DFT results

compound, system, functional, remark, result
"indium gallium oxide (amorphous, 3 In per 1 Ga)", "In atom (bonded to 5 O; 2.65 Å from the defect) at an O vacancy holding one H (charge +1; as H on metal; the missing O was bonded to 3 In and 1 Ga; nearest metals In at 2.0 Å, In at 2.1 Å, Ga at 2.1 Å, In at 2.7 Å and Ga at 3.7 Å)", LAK on r2SCAN geometries, "such values missed their lab check, which had only other elements; a learned potential made the glass; the sign means little, as η is near 1", ¹¹⁵In quadrupolar coupling constant C_Q -207 MHz
a-InGaZnO (In:Ga:Zn = 5:1:3), "In atom (bonded to 5 O at 2.07 to 2.15 Å), defect-free quenched configuration #5", r2SCAN with semicore states, "such values missed their lab check, which had only other elements; a learned potential made the glass", ¹¹⁵In quadrupolar coupling constant C_Q 219 MHz
a-InGaZnO (In:Ga:Zn = 4:1:1), "In atom (bonded to 6 O at 2.07 to 2.41 Å), defect-free quenched configuration #6", r2SCAN with semicore states, "such values missed their lab check, which had only other elements; a learned potential made the glass; the sign means little, as η is near 1", ¹¹⁵In quadrupolar coupling constant C_Q -281 MHz
a-InGaZnO (In:Ga:Zn = 10:1:1), "In atom (bonded to 5 O; 3.86 Å from the defect) at an O vacancy holding two H (charge 0; as two H on metals; the missing O was bonded to 2 Ga and 1 Zn; nearest metals Ga at 1.6 Å, Ga at 2.1 Å, Zn at 2.1 Å, Ga at 3.2 Å and In at 3.5 Å)", r2SCAN, "such values missed their lab check, which had only other elements; a learned potential made the glass; includes a lasting rearrangement of the glass", ¹¹⁵In quadrupolar coupling constant C_Q -233 MHz; EFG asymmetry parameter η 0.46